{"formula": "Se2 Sn1 Sr1", "sg": "No. 123", "xc": "r2SCAN+rVV10", "mean electron mass [m_e]": 0.11}
{"formula": "Eu2ThH8", "sg": "Immm", "xc": "r²SCAN", "mean electron mass [m_e]": 2.30}